Computed values

## Cu3VO4 (C2/c)
DFT (r2SCAN) results
K0: 83 GPa

## Ta2Te3 (R-3m)
DFT (r2SCAN) results
K0: 30 GPa

## V2W3Sn (I4/mmm)
DFT (r2SCAN) results
ρ_calc: 13.02 g/cm³
cohesive energy Ec: 6.13 eV atom⁻¹
N(EF): 0.45 per eV per atom

## SrZr2Ga2O (Pmmn)
DFT (r2SCAN) results
magnetization M: 0.00 μ_B/atom